DFT results

Compound & Symmetry & System & Functional & M_tot(host cell + one Mg atom) − M_tot(host cell) [μB] \\
\hline
scandium carbodiimide & R-3c & Mg at an interstitial site (Mg(i)) & r²SCAN & 2 \\
HgCd4Te5 & R3m & Mg at an interstitial site (Mg(i)) & r²SCAN+rVV10 & 0.00 \\
V3B2 & P4/mbm & interstitial Mg & r²SCAN & 0.00 \\
Zr5Al3N & P63/mcm & Mg at an interstitial site (Mg(i)) & r²SCAN & 0.00 \\
Ga2MoO6 & P42/mnm & Mg at an interstitial site (Mg(i)) & r²SCAN & 0.00 \\